Computed values

DFT (r2SCAN) run on Y2Pd9Sb (space group #123) finished: reflectance at a wavelength of 450 nm = 53 %, reflectance at a wavelength of 550 nm = 53 %, reflectance at a wavelength of 633 nm = 50 %, reflectance at a wavelength of 650 nm = 50 %
DFT (r2SCAN) run on BaIr2Sn2 (space group #129) finished: reflectance at a wavelength of 450 nm = 48 %, reflectance at a wavelength of 550 nm = 54 %, reflectance at a wavelength of 633 nm = 49 %, reflectance at a wavelength of 650 nm = 50 %
DFT (r2SCAN) run on YCu4In8 (space group I4/mmm) finished: reflectance at a wavelength of 450 nm = 75 %, reflectance at a wavelength of 550 nm = 76 %, reflectance at a wavelength of 633 nm = 76 %, reflectance at a wavelength of 650 nm = 76 %
DFT (r2SCAN) run on Sr4Mg3 (space group #139) finished: reflectance at a wavelength of 450 nm = 62 %, reflectance at a wavelength of 550 nm = 69 %, reflectance at a wavelength of 633 nm = 68 %, reflectance at a wavelength of 650 nm = 68 %
DFT (r2SCAN) run on RhPd2Pt2 (space group #166) finished: reflectance at a wavelength of 450 nm = 71 %, reflectance at a wavelength of 550 nm = 71 %, reflectance at a wavelength of 633 nm = 75 %, reflectance at a wavelength of 650 nm = 76 %
DFT (r2SCAN) run on SrIr2GeSi (space group I4mm) finished: reflectance at a wavelength of 450 nm = 35 %, reflectance at a wavelength of 550 nm = 41 %, reflectance at a wavelength of 633 nm = 44 %, reflectance at a wavelength of 650 nm = 46 %
DFT (r2SCAN) run on Pd6AlBi (space group #123) finished: reflectance at a wavelength of 450 nm = 65 %, reflectance at a wavelength of 550 nm = 66 %, reflectance at a wavelength of 633 nm = 63 %, reflectance at a wavelength of 650 nm = 62 %
DFT (r2SCAN) run on Zr4Re2N (space group #227) finished: reflectance at a wavelength of 450 nm = 54 %, reflectance at a wavelength of 550 nm = 59 %, reflectance at a wavelength of 633 nm = 60 %, reflectance at a wavelength of 650 nm = 61 %
DFT (r2SCAN) run on Y2ZrGaN (space group P4/mmm) finished: reflectance at a wavelength of 450 nm = 54 %, reflectance at a wavelength of 550 nm = 54 %, reflectance at a wavelength of 633 nm = 54 %, reflectance at a wavelength of 650 nm = 54 %
DFT (r2SCAN) run on BaRhSnGe (space group P4/nmm) finished: reflectance at a wavelength of 450 nm = 47 %, reflectance at a wavelength of 550 nm = 47 %, reflectance at a wavelength of 633 nm = 59 %, reflectance at a wavelength of 650 nm = 60 %
DFT (r2SCAN) run on Ca2CoAl4Ge2 (space group #139) finished: reflectance at a wavelength of 450 nm = 42 %, reflectance at a wavelength of 550 nm = 47 %, reflectance at a wavelength of 633 nm = 45 %, reflectance at a wavelength of 650 nm = 45 %
DFT (r2SCAN) run on Ba2MgRuO6 (space group #225) finished: reflectance at a wavelength of 450 nm = 29 %, reflectance at a wavelength of 550 nm = 29 %, reflectance at a wavelength of 633 nm = 33 %, reflectance at a wavelength of 650 nm = 32 %